With ωB97X-D3(BJ), we obtain for gaseous SiHEt2⁺ (singlet, cation of: diethylhydridosilicon) a zero-point energy EZP of 3.811 eV.

Calculations on gaseous GeCl3(acac)⁺ (doublet, rearranged, cation of: (acetylacetonato)trichlorogermane) with ωB97X-D3(BJ) yield a zero-point energy EZP of 3.151 eV.

With ωB97X-D3(BJ), we obtain for gaseous Al2Cl6 (name: aluminium trichloride dimer) a zero-point energy EZP of 0.308 eV, a harmonic frequency of the softest vibrational mode of 9 cm-1 and a largest harmonic wavenumber of 636 cm-1.

With ωB97X-D3(BJ), we obtain for gaseous SiClBr2I⁺ (doublet, cation of: dibromochloroiodosilane) a zero-point energy EZP of 0.152 eV, a harmonic frequency of the softest vibrational mode of 76 cm-1 and a largest harmonic wavenumber of 674 cm-1.